First-principles data

SiO2 (amorphous, dried, strained exposed Si, 1.4 free OH/nm²), Ge2H6 adsorbed, A = 1.45 nm², P = 10 Pa
functional: transition-state theory on ωB97M-V//r2SCAN+rVV10
remark: not checked against measurements; one patch of a glass that a learned potential made; the slab has a lower form
base-10 logarithm of the equilibrium fractional coverage of the intact adsorbate at 250 °C, without reactions: -7.1